β-Si3N4(0001) with 6.0 NH2 and 6.0 NH per nm², band of the twist of NH2 bonded to two Si (mixed with the Mo-N stretch of N bonded to Mo and Si; one mode per cell) at the reacting site after the step N-H* + MoF6 → N-MoF5* + HF, 1.5 nm² cell by r2SCAN+rVV10 (remark: other bonds also changed, which the equation doesn't show; the product may have lower forms) -> contribution of the assigned motion to the band 55 %
the reaction MoCl4* → MoCl3* + Cl* on Si-terminated tetragonal MoSi2(112) precovered with 16.9 Si per nm², 1.24 nm² cell by optB88-vdW//rev-vdW-DF2 (remark: the same calculation in rev-vdW-DF2 missed its lab check on clean surfaces' barriers; the layer has a lower arrangement that the search missed; the surface itself rearranges; counts from the reactant's rearranged layer; the barrier may be too low, as DFT didn't follow the whole path; the clean surface's value is doubtful) -> change in apparent activation energy relative to the clean surface, both measured from the gas phase -0.05 eV
hexagonal lanthana, Zr_La-H_i pair, charge +1, spin 1/2, about C1 symmetry, nucleus: La with 7 O at 2.33 to 2.87 Å and 1 H at 2.69 Å, 2.69 Å from the atom with the most spin by r2SCAN on HSE06 geometries (remark: hardly checked against measurements for such a metal; this charge is never the stable one; the isotropic part lacks core polarization) -> ¹³⁹La isotropic hyperfine coupling constant 29.5 MHz, anisotropic ¹³⁹La hyperfine coupling constant b (A∥ = a + 2b) 6.92 MHz
the reaction CH3CH2OH* → CH3CHOH* + H* on Mo(110) precovered with 4.5 N(CH3)2 per nm², 1.12 nm² cell by harmonic transition-state theory on rev-vdW-DF2 (remark: this method missed its lab check on clean surfaces' barriers; the layer rearranges into a higher form than its reference, and a lower one may exist) -> log₁₀ of the forward rate constant kf (s⁻¹) at 200 °C 5.1, log₁₀ of the forward rate constant kf (s⁻¹) at 300 °C 6.2, log₁₀ of the forward rate constant kf (s⁻¹) at 400 °C 6.9, log10(k_rev/s⁻¹) at 300 °C, per site at unit coverages 5.4, log10 of the reactive sticking probability at 300 °C, assuming no blocking by the layer -7.1
4H-SiC (0001) bearing a single OH on each uppermost Si atom, ordered monolayer of the silanetriol C11H26O3Si (O-H* + R-Si(OH)3 → O-Si(OH)2R* + H2O, R = undecyl), 2-molecule cell, 4.88 molecules/nm² by rev-vdW-DF2 (remark: this kind of calculation missed its lab check; on the hexagonally stacked one of this polytype's two terraces; the silanes aren't cross-linked) -> monolayer thickness (top atom of the uncoated surface to top atom of the molecules, excluding H) 13.8 Å
amorphous indium gallium zinc oxide with an atomic ratio of In:Ga:Zn = 3:1:1, O atom (bonded to 2 In, 1 Ga and 1 Zn; 3.18 Å from the defect) at interstitial H (charge -1; as H on metal; nearest metals In at 1.9 Å, In at 1.9 Å, Ga at 3.2 Å, Ga at 3.3 Å and Ga at 3.3 Å) by HSE06 on r2SCAN geometries (remark: such values missed their lab check; a learned potential made the glass; usually not the lowest form at this charge) -> ¹⁷O C_Q 2.74 MHz
reaction HCOOH* → HCO* + OH* on Ir(211) precovered with 1.6 (MeCp) per nm², supercell area of 1.82 nm² by RPBE//rev-vdW-DF2 (remark: any barrier to entering the layer is left out) -> ETS − E(gas-phase reactant) 0.22 eV
non-crystalline HfO2 layer over a non-crystalline InGa3Zn2O8 underlayer, In atom (bonded to 3 O at 2.08 to 2.15 Å and 1 N at 2.17 Å; bonded to the added N; 6.0 Å into the amorphous InGa3Zn2O8 from the other interface) at N on O's site with added H (charge 0; 4.9 Å into the amorphous InGa3Zn2O8 from the interface) in a stack by r2SCAN ΔSCF on HSE06 geometries (remark: atoms' shifts narrowly missed their lab check; one small model of the interface; includes a wider rearrangement of the stack) -> In 3d core-electron binding energy shift (ΔCEBE), zeroed at the interior average of the amorphous InGa3Zn2O8 film without the defect 0.04 eV
gas-phase dissociative ionization e⁻ + Nb(O)H(OiPr)2 → Nb(O)H(OiPr) + OiPr⁺ (rearranged) + 2 e⁻ by PBE0-D3(BJ)//ωB97X-D3(BJ) (remark: not checked against measurements) -> thermochemical reaction threshold ΔE(0 K) 10.47 eV
Rh(C2H4)2(acac) adsorbed on Rh(111) precovered with 1.3 acac per nm², 1.57 nm² cell, acac: acetylacetonate by rev-vdW-DF2 (remark: this method missed its lab check on clean surfaces) -> adsorption energy E_ads (negative = bound) -2.30 eV
zircon (ZrSiO4), F_O-H_i pair, charge +1, spin 1/2, about C1 symmetry, nucleus: Zr with 7 O at 2.12 to 2.49 Å and 1 F at 2.35 Å, with the most spin by DD-PBE0 on HSE06 geometries (remark: hardly checked against measurements for such a metal; this charge is never the stable one; much of the isotropic part may be the PAW potential's error; the isotropic part is numerically unsure by about 3 MHz; the orbital term is left out, and may be large; the isotropic part lacks core polarization) -> isotropic ⁹¹Zr HFCC 185 MHz
monoclinic hafnia, Ti_Hf-Y_Hf pair, charge 0, spin 1/2, about C1 symmetry, nucleus: Y with 7 O at 2.15 to 2.46 Å, part of the defect, 4.54 Å from the atom with the most spin by PBEsol on HSE06 geometries (remark: a lower, rearranged state exists; the isotropic part lacks core polarization) -> isotropic part of the ⁸⁹Y hyperfine tensor -5.75 MHz, A_dip(⁸⁹Y) (A∥ = A_iso + 2A_dip) -1.80 MHz
reaction TaH(NH2)Cp2* → TaHCp2* + NH2* on N-terminated ε-TaN(10-11) by harmonic transition-state theory on rev-vdW-DF2 (remark: this method missed its lab check on barriers; an adsorbate's ring lies on the surface, and has nearly left its metal) -> log₁₀ of the forward rate constant kf (s⁻¹) at 200 °C 2.5, log₁₀ of the forward rate constant kf (s⁻¹) at 300 °C 4.5, log₁₀ of the forward rate constant kf (s⁻¹) at 400 °C 6.0, log10(k_rev/s⁻¹) at 300 °C, per site at unit coverages -6.9
cubic aluminum arsenide, He_i migration, path: the lowest for long-range travel, charge 0 by HSE06 (remark: not checked against measurements) -> diffusion energy barrier 0.71 eV, volume of migration, defined as +∂Em/∂p 2.8 Å^3, biaxial strain sensitivity of the activation energy for migration, (001) plane, tension positive -14 meV/%, lower limit over orientations of the slope of hopping barrier versus tensile strain, uniaxial loading along [110] -24 meV/%, largest (most positive) strain coefficient of the migration energy among orientations, under uniaxial tension along [110] 10 meV/%
amorphous In-Zn-O with In:Zn = 1:1, Zn atom (bonded to 4 O at 1.86 to 2.02 Å), no defects, quench #7 by LAK on r2SCAN geometries (remark: such values missed their lab check; a learned potential made the glass) -> ⁶⁷Zn NMR quadrupolar coupling parameter C_Q 26.1 MHz
Zr(OH)3-OZr(OH)3 + HF2⁻ + NH4⁺ reaction (aqueous, Zr-O cleavage, ZrO2 cluster model), 3 additional explicit water molecules, 1 M preassociated etchant, incoming ligand binds to the metal first by LC-ωPBE-D3(BJ)/SMD//B3LYP-D4 (remark: this method missed its lab check; includes the metal's uptake of water; the metal may hold too few waters; forms with a further bridge, which can be much lower, were left out) -> ΔG(separated reactants → reactant complex) at 25 °C -65.6 kJ/mol, Gibbs energy of activation Δ‡G for TS1 measured from the isolated reactants (formation of the Zr-F bond, 25 °C) -52.1 kJ/mol, relative free energy ΔG of IM1 at 25 °C (bond still intact, new ligand other than water at the metal centre, separated reactants taken as zero) -117.3 kJ/mol, ΔG(TS2) relative to separated reactants at 25 °C, Zr–F forms and Zr–O breaks -79.8 kJ/mol, Gibbs free energy change at 25 °C from the separated reactants to the second intermediate, with the bond intact and a new non-water ligand on the metal center -147.4 kJ/mol, Gibbs free energy change at 25 °C from the separated reactants to the third transition state (2 H transfers) -118.5 kJ/mol
rearranged form of amorphous Al2O3 with F, then modified (O replaced by 2 F: 0.9 per nm²), recoil ejection of AlF2 from the surface, kick along the outward normal to the group AlF2 as a whole, which has 2 Al-O bonds to the surface and whose Al lies 1.32 Å below the highest atom, 1.11 nm² cell at 0 K, one trajectory after a recoil of 15.64 eV by r2SCAN molecular dynamics (remark: a learned potential made the glass) -> maximum attractive force on the departing AlF2 4.13 eV/Å, distance risen by the AlF2 when the restoring force peaks 3.30 Å, emission angle θ with respect to the surface normal as the AlF2 comes clear 64 deg, in-plane centre-of-mass kinetic energy of the AlF2 group as it comes free 1.97 eV, rovibrational kinetic energy of AlF2 as it clears the surface 0.31 eV, E_kin of the slab at the instant the ejected AlF2 clears the surface 1.99 eV
t-phase Hf0.5Zr0.5O2 (space group P42/nmc) with 12.5 cation% Ti, εxx = εyy = +2% referred to the polar phase's (111) plane, this phase's own lowest-energy orientation, one SQS realization, Hf14Zr14Ti4O64 by LDA (remark: the same calculation in r2SCAN+rVV10 missed its lab check; the tetragonal cell is distorted, and is tetragonal only on average) -> total energy difference with respect to the Pca2_1 ferroelectric film 8.3 meV per formula unit
6-layer stack of BN in Ab Ca Ab Ca Ab Bc stacking, stacking order: bottom → top, anions: uppercase by r2SCAN+rVV10 (remark: not checked against measurements) -> VBM at K relative to the vacuum level above -5.891 eV, layer 1 character of the valence-band maximum (bottom layer = 1) 0.00 %, layer 2 character of the valence-band maximum (bottom layer = 1) 57 %, layer 3 character of the valence-band maximum (bottom layer = 1) 0.00 %, layer 4 character of the valence-band maximum (bottom layer = 1) 43 %, layer 5 character of the valence-band maximum (bottom layer = 1) 0.00 %
clean (0001) surface of ruthenium, C atom (bonded to O and 2 C, and to Ru of the surface; one of 2 alike) of intact adsorbed 2,2,6,6-tetramethyl-3,5-heptanedione (enol), θ = 0.63 nm⁻² by PBEsol ΔSCF on r2SCAN+rVV10 geometries (remark: not checked against measurements) -> core-level C 1s binding-energy shift (relative to C bonded to O and 2 C in gaseous Hthd, a mean over 2 such atoms, after adding the adsorbate-free surface's work function) -1.95 eV
reactant complex of the gas-phase abstraction Cu(iPr-amd) + NH2 → Cu(CH3CH(CH2)NC(CH3)NCH(CH3)CH3) + NH3, doublet; iPr-amd: N,N'-diisopropylacetamidinate by PW6B95-D3(BJ)//ωB97X-D3(BJ) (remark: not checked against measurements) -> H(298 K) − ΣH(free reactants, 298 K) -236.0 kJ/mol
molecular O2 at an interstitial site in a-Ga-Zn-O (Ga:Zn atomic ratio 1:1) by DD-PBE0 (remark: a learned potential made the glass; not checked against measurements, and a related check on crystals missed) -> (0/-2) transition level SD over void-adjacent sites 0.15 eV, (0/-1) transition level SD over void-adjacent sites 0.27 eV, (-1/-2) transition level SD over void-adjacent sites 0.30 eV
water attack that cleaves the Ti–N bond of the oxidized titanium nitride surface model TiF3-NH2 in an aqueous medium, hydrolysis in pure water, 3 additional explicit water molecules by DLPNO-CCSD(T)/CBS//B3LYP-D4 plus ωB97M-V/SMD solvation (remark: this method missed its lab check; includes the metal's uptake of water; the metal may hold too few waters) -> ΔG(separated reactants → reactant complex) at 25 °C -109.0 kJ/mol, ΔGTS relative to the free reactants for Ti–N bond scission at 25 °C -57.2 kJ/mol, Gibbs energy ΔG of the post-reactive complex relative to the reactants at infinite separation (25 °C) -123.1 kJ/mol
amorphous In-Ga-O with In:Ga = 1:5, Ga atom (bonded to 4 O; 3.00 Å from the defect) at interstitial H (charge -1; as H on metal; nearest metals Ga at 1.5 Å, Ga at 3.0 Å, Ga at 3.0 Å, Ga at 3.2 Å and Ga at 3.3 Å) by r2SCAN (remark: such values missed their lab check; a learned potential made the glass; usually not the lowest form at this charge; the sign means little, as η is near 1) -> ⁷¹Ga quadrupolar coupling constant C_Q 14.6 MHz, ηQ 0.91